Computed values

[rVV10] ScGeTe3 (space group P21/m, no. 11), two-dimensional (2D) nanosheet, 2L: DOS near E_F (about ±0.2 eV) = 0.530 states/eV per atom
[HSE06] Pd2In3 (space group P-3m1, no. 164): DOS near E_F (about ±0.2 eV) = 0.246 states/eV per atom
[r2SCAN] TaWGe (space group P-62m, no. 189), (10-10) slab, 12.2 Å thick layer: DOS near E_F (about ±0.2 eV) = 0.504 states/eV per atom
[PBEsol] NbAu2Ag (space group P4/mmm, no. 123), (110) slab, 8.1 Å thick layer: DOS near E_F (about ±0.2 eV) = 0.855 states/eV per atom
[PBEsol] In5P2Sb3 (space group Immm): DOS near E_F (about ±0.2 eV) = 0.515 states/eV per atom, Voigt–Reuss–Hill shear modulus = 20.25 GPa, Hill Young's modulus E_H = 54.83 GPa, isotropic Poisson ratio (VRH) = 0.354, v_L (polycrystal) = 3.635 km s⁻¹, v_t (polycrystal) = 1.728 km s⁻¹
[r2SCAN+D3(BJ)-ATM] Au5Cu (space group Cmmm, no. 65), (100) slab, 9.8 Å thick layer (remark: doubtful): DOS near E_F (about ±0.2 eV) = 0.319 states/eV per atom
[BEEF-vdW] LaPt4CuGa2 (space group R-3m, no. 166), (11-20) slab, 6.4 Å thick layer: DOS near E_F (about ±0.2 eV) = 0.559 states/eV per atom
[HSE06] Pd5Zn2Al (space group I4/mmm, no. 139), (100) slab, 6.0 Å thick layer (remark: doubtful): DOS near E_F (about ±0.2 eV) = 0.266 states/eV per atom
[MS1] SrScSn (space group P4/nmm, no. 129), (100) slab, 4.8 Å thick layer: DOS near E_F (about ±0.2 eV) = 1.632 states/eV per atom
[LDA] MoVSeTe3 (space group C2/m, no. 12), two-dimensional (2D) nanosheet, 3L: DOS near E_F (about ±0.2 eV) = 0.734 states/eV per atom
[rev-vdW-DF2] Nb5Pd2 (space group I4/mmm, no. 139): DOS near E_F (about ±0.2 eV) = 0.908 states/eV per atom
[PBEsol] WAg (space group Cmme, no. 67), (001) slab, 9.3 Å thick layer: DOS near E_F (about ±0.2 eV) = 0.595 states/eV per atom
[rMS-RPBEl] CaNiSi2 (space group P63/mmc, no. 194), (11-20) slab, 3.8 Å thick layer: DOS near E_F (about ±0.2 eV) = 0.703 states/eV per atom
[PBEsol] Zr3Ir2PdAl3 (space group P-62m, no. 189), (10-10) slab, 12.3 Å thick layer: DOS near E_F (about ±0.2 eV) = 0.688 states/eV per atom
[PBEsol] MgSc5Ni4 (space group P4/mmm, no. 123): DOS near E_F (about ±0.2 eV) = 0.745 states/eV per atom
[HSE12s] SrGaSi (space group P-6m2, no. 187), (11-20) slab, 22.9 Å thick layer: DOS near E_F (about ±0.2 eV) = 0.285 states/eV per atom
[HISS+SOC] Rh2In2Sn (space group P-3m1, no. 164), (10-10) slab, 11.5 Å thick layer: DOS near E_F (about ±0.2 eV) = 0.428 states/eV per atom
[r2SCAN] AuInBi (space group P63mc), (11-20) surface, 9.0 Å film: DOS near E_F (about ±0.2 eV) = 0.308 states/eV per atom
[AM05] Pt2PdGe4 (space group R-3m, no. 166), (11-20) slab, 7.9 Å thick layer: DOS near E_F (about ±0.2 eV) = 0.408 states/eV per atom
[r2SCAN] NiCu2Sn4 (space group C2/m, no. 12), (001) slab, 15.4 Å thick layer: DOS near E_F (about ±0.2 eV) = 0.376 states/eV per atom
[HISS+SOC] BaPd2Sn2 (space group P4/nmm, no. 129), (100) slab, 7.1 Å thick layer: DOS near E_F (about ±0.2 eV) = 0.582 states/eV per atom
[r2SCAN] CuAl2-type Ta2Ni, (100) slab, 12.3 Å thick layer: DOS near E_F (about ±0.2 eV) = 0.985 states/eV per atom
[r2SCAN+SOC] IrSb (space group P63/mmc), (11-20) surface, 6.0 Å film: DOS near E_F (about ±0.2 eV) = 0.771 states/eV per atom
[vdW-DF-cx] GaAl2PAs2 (space group Immm, no. 71), (100) slab, 7.2 Å thick layer: DOS near E_F (about ±0.2 eV) = 0.280 states/eV per atom
[rVV10] Nb3ReSe8 (space group Cm, no. 8), two-dimensional (2D) nanosheet, 2L: DOS near E_F (about ±0.2 eV) = 0.474 states/eV per atom, spin polarization near the Fermi level = -0.01 %, largest local magnetic moment (spin contribution) = 0.377 Bohr magnetons
[PBEsol] β-Ta2N, (11-20) slab, 10.5 Å thick layer: DOS near E_F (about ±0.2 eV) = 0.565 states/eV per atom
[r2SCAN] Au8Ga2Sb (space group C2/m, no. 12), (110) slab, 7.5 Å thick layer (remark: doubtful): DOS near E_F (about ±0.2 eV) = 0.252 states/eV per atom
[r2SCAN] BaMgCuAs2 (space group I-4m2, no. 119), (100) slab, 8.4 Å thick layer: DOS near E_F (about ±0.2 eV) = 0.242 states/eV per atom
[MS-B86bl] tetragonal U3Si: DOS near E_F (about ±0.2 eV) = 2.148 states/eV per atom
[r2SCAN] FeCo2 (space group C2/m), (001) surface, 7.9 Å film: DOS near E_F (about ±0.2 eV) = 0.727 states/eV per atom, spin polarization near the Fermi level = -65.18 %, largest local magnetic moment (spin contribution) = 2.882 Bohr magnetons
[PBEsol] ordered Hf0.5Ti0.5Ni, (11-20) thin film, roughly 8 angstroms thick, using the ordered phase's crystallographic axes, outermost nickel atoms replaced by palladium: DOS near E_F (about ±0.2 eV) = 0.913 states/eV per atom
[SOGGA] MgAg3Ga3, (10-11) thin film, roughly 13 angstroms thick, using the ordered phase's crystallographic axes, outermost silver atoms replaced by zinc (remark: doubtful): DOS near E_F (about ±0.2 eV) = 0.353 states/eV per atom